DFT results

When Zn5Cd3Hg2Se2Te8 [Pm] is calculated with r2SCAN0, the calculated band gap is 1.8 eV. We ran r2SCAN+SOC on neutral V_W (site 2 of 3) in W3Si5C8 [Cm] (32 atoms/cell) (remark: doubtful: the average over energy may be far from the value at the Fermi level itself, and can even change the other way) and found that its density of states within about 0.4 eV of the Fermi level is 0.162 states/eV per atom. When Au substituting for Pt (14-fold site) in Mg4Pt3 [R-3m] (1 in 12) is calculated with MACE-MPA-0 (machine-learned potential), the substitution energy is 0.5 eV. When the (11-20) facet of CoAu2CuSn4 [P3m1] (6.2 Å thick film) is calculated with r2SCAN+rVV10, the density of states within about 0.2 eV of the Fermi level is 0.621 states/eV per atom. We ran DFT (PBEsol) on the (100) facet of Cs2Rb2OAt2 [I4/mmm] (11.3 Å thick film) and found that its surface energy is 0.2 J/m2. When P substituting for O (site 2 of 2) in SrZrO3 [Pnma] (1 in 24) is calculated with HSE06 hybrid DFT, the lattice constant a is 5.939 Å, the lattice constant b is 8.139 Å, the lattice constant c is 5.901 Å, the mean distance from the doped site to its 2 nearest neighbours is 2.468 Å and the change in volume per atom is 3.387 %. We ran HSE06 hybrid DFT on the (001) facet of TaW3Mo8 [Immm] (14.2 Å thick film) and found that its work function is 3.9 eV. When As_Bi in Au4InBiSb2 [I4/mmm] (on 1 of 4 sublattice sites) is calculated with r2SCAN meta-GGA, the substitution energy is 0.2 eV.